First-principles data

| Compound | Space group | Case | experimental value | Method | Remark | Result |
|---|---|---|---|---|---|---|
| Ge2H4O2SSe | Pc | at p = 4 GPa | - | r2SCAN+D3(BJ)-ATM | - | harmonic mean of the directional hole effective masses 1.045 m₀ |
| Cu4Sc4Se7S | Imm2 | on the lattice of Cu4In4Se7S | - | PBEsol | - | harmonic mean of the directional hole effective masses 1.001 m₀ |
| In2Ga3N5 | Cm | - | - | r2SCAN | - | harmonic mean of the directional hole effective masses 0.246 m₀ |
| YSc2Ga3N6 | Cm | on the lattice of YSc2In3N6 | - | r2SCAN | doubtful: a control may not isolate what it is meant to, or may not be quite as described | harmonic mean of the directional hole effective masses 0.724 m₀ |
| ScGeBiTe4 | - | sheet, +0.75% biaxial strain in its plane | - | PBEsol | - | harmonic mean of the directional hole effective masses 0.435 m₀; ΔE vs. the undeformed cell 0.677 meV atom⁻¹; mean normal membrane stress (tension positive) 0.768 N/m |
| Ga2B2N3As | Imm2 | - | - | r2SCAN+rVV10 | - | harmonic mean of the directional hole effective masses 0.589 m₀ |
| arsenic telluride | Pnma | - | As2Te3 (monoclinic, P21/c): hole mass = 0.5 m_e (density-of-states) | r2SCAN+D3(BJ) | doubtful | harmonic mean of the directional hole effective masses 0.204 m₀ |
| C3H5N3O8 | Cmc2_1 | (001)-plane biaxial strain: -1.5%, cell clamped out of plane | - | r2SCAN+rVV10 | doubtful | harmonic mean of the directional hole effective masses 5.071 m₀ |
| MgCuAgI4 | Ama2 | - | - | r2SCAN | - | harmonic mean of the directional hole effective masses 1.041 m₀; energy relative to the ordered I-4 structure 7.660 meV atom⁻¹ |
| AuHg2InS4 | Pmn2_1 | - | - | PBEsol | - | harmonic mean of the directional hole effective masses 1.387 m₀ |
| Cs3NaS4 | Immm | - | - | PBEsol | - | harmonic mean of the directional hole effective masses 1.134 m₀ |
| Li2GeTe3 | P1 | - | - | AK13 | - | harmonic mean of the directional hole effective masses 1.193 m₀ |
| C8H8BrNSe2 | P2_1 | at p = 2 GPa | - | SOGGA11 | doubtful | harmonic mean of the directional hole effective masses 2.736 m₀ |
| Cu2ScAlSe4 | I-42m | - | - | r2SCAN | - | harmonic mean of the directional hole effective masses 1.024 m₀ |
| SiCl3 | R-3 | +2.25% shear strain between [1-100] and [11-20] | - | r2SCAN+D3(BJ) | doubtful | harmonic mean of the directional hole effective masses 2.321 m₀ |
| KBa2O6I | R-3 | uniaxial strain ε = -0.8% along [11-20] | - | vdW-DF-cx | doubtful: the cells may differ in a second way, such as a distortion that only some of them made, so their differences needn't come from the stated change | harmonic mean of the directional hole effective masses 2.286 m₀ |